Simulation summary

At the r2SCAN on r2SCAN+rVV10 geometries level, an Al atom (in C3H11AlN; bonded to 2 H and N, and to 3 Mo of the surface) of reacted AlH3(NMe3) (split into C3H11AlN (on Mo) and H (on Mo)) on clean Mo(110) surface (adsorbed at an areal density of 0.89/nm²) (remark: other products may be lower) shows an Al Bader charge (ground state) of 1.55 e, a final-state Bader charge of Al, including the core-hole charge of 0.77 e and a Bader electrons gained by the adsorbate upon core-hole creation (overestimates the charge transfer) of 1.41. According to DFT-r2SCAN, a silicon–boron defect pair (Si$_{Al}$–B$_{Al}$) in 2H-aluminum nitride (charge state -1) has a net Bader charge of one aluminum atom located 4.1 Å from the centre of the defect of 2.38 e, a net Bader charge of one nitrogen atom located 4.2 Å from the centre of the defect of -2.40 e, a net Bader charge of one nitrogen atom located 4.7 Å from the centre of the defect of -2.40 e and a net Bader charge of one nitrogen atom located 4.8 Å from the centre of the defect of -2.41 e. According to r2SCAN on r2SCAN+rVV10 geometries, an Al atom (in C4H10AlO; bonded to O and C, and to 2 N of the surface) of the adsorbed product of the step N-H* + AlMe2(OiPr) → N-AlMe(OiPr)* + CH4 on NH$_{2}$-terminated α-cristobalite SiO$_{2}$(101) (4.9 NH$_{2}$/nm²) (adsorbed at an areal density of 0.61/nm²) (remark: one of several forms of this termination; the surface is metastable, as it has a lower form; the product may have lower forms) has an Al Bader charge (ground state) of 2.40 e, a final-state Bader charge of Al, including the core-hole charge of 2.68 e and a Bader electrons gained by the adsorbate upon core-hole creation (overestimates the charge transfer) of 0.32. According to r2SCAN on r2SCAN+rVV10 geometries, an Al atom (bonded to H and 2 C) of intact adsorbed AlHMe2 on clean Ir(111) surface (adsorbed at an areal density of 0.98/nm²) (remark: at best metastable, as a reacted form is lower; a charge-transfer final state, so the main line may lie higher) has a final-state Bader charge of Al, including the core-hole charge of 1.88 e and a Bader electrons gained by the adsorbate upon core-hole creation (overestimates the charge transfer) of 0.76. According to r2SCAN on r2SCAN+rVV10 geometries, a surface Al atom (bonded to 3 O, and to F of the adsorbate; 0.3 Å above the adsorbate-free surface's top heavy atom; one of 3 alike) beside intact adsorbed TaF5 on clean (0001) face of Al$_{2}$O$_{3}$ in the alpha phase (adsorbed at an areal density of 0.73/nm²) has an Al Bader charge (ground state) of 2.49 e, a final-state Bader charge of Al, including the core-hole charge of 2.98 e and a spread of the Al 2p3/2 initial-state shifts across like atoms (highest minus lowest) of 0.15 eV. According to r2SCAN on r2SCAN+rVV10 geometries, a surface Al atom (bonded to 9 Al, and to Cl of the adsorbate; 0.2 Å above the adsorbate-free surface's top heavy atom; one of 2 alike) beside intact adsorbed SiHCl3 on clean Al(111) surface (adsorbed at an areal density of 0.91/nm²) (remark: partly dissociated, with a bond stretched by over 18%; at best metastable, as a reacted form is lower) has an Al Bader charge (ground state) of 0.58 e and a final-state Bader charge of Al, including the core-hole charge of -0.67 e. At the r2SCAN on r2SCAN+rVV10 geometries level, an Al atom (in C2H6Al; bonded to 2 C, and to 2 Ge of the surface) of the adsorbed product of the step AlMe3 → AlMe2* + Me* on Ge(100)-p(2×2) (clean, buckled dimers) (adsorbed at an areal density of 0.78/nm²) (remark: the product may have lower forms) shows an Al Bader charge (ground state) of 2.11 e, a final-state Bader charge of Al, including the core-hole charge of 1.51 e and a Bader electrons gained by the adsorbate upon core-hole creation (overestimates the charge transfer) of 1.10. At the r2SCAN on r2SCAN+rVV10 geometries level, a surface Al atom (bonded to 6 Ni and 2 Al, and to N of the adsorbate; 0.2 Å above the adsorbate-free surface's top heavy atom) beside intact adsorbed EtNH2 on bare NiAl(110) (coverage 1.08 per nm²) shows an Al Bader charge (ground state) of 1.77 e and a final-state Bader charge of Al, including the core-hole charge of 0.35 e. According to r2SCAN on r2SCAN+rVV10 geometries, an Al atom (bonded to 3 C, and to O of the surface) of intact adsorbed AlEt3 on pristine (101) facet of anatase TiO$_{2}$ (adsorbed at an areal density of 0.86/nm²) (remark: at best metastable, as a reacted form is lower) has an Al Bader charge (ground state) of 2.31 e, a final-state Bader charge of Al, including the core-hole charge of 2.40 e and a Bader electrons gained by the adsorbate upon core-hole creation (overestimates the charge transfer) of 0.24. According to DFT-r2SCAN, an Al atom (bonded to 6 O at 1.85 to 2.18 Å; 3.8 Å into the amorphous Al2O3 from the electrode's outer plane) in a stack of amorphous Al$_{2}$O$_{3}$ sandwiched between TaN(001) electrodes (remark: one small model of the interface; the stack has a lower, rebuilt form) has an Al Bader charge (ground state) of 2.60 e and an occupancy gain of the atom carrying the core hole (states within about ±1 eV of E$_{F}$) of 0.00.